Computed values

Within PBEsol on r²SCAN geometries, Li_Ta in hexagonal Ta2AlC (space group P63/mmc, #194) (remark: not checked against measurements) is found to have a solution energy (against bulk Li and bulk Ta) of 1.65 eV.
Sc_Al in cubic RhAl (space group Pm-3m, #221) was studied in r2SCAN (remark: not checked against measurements), where its solution energy (against bulk Sc and bulk Al) equals 0.10 eV.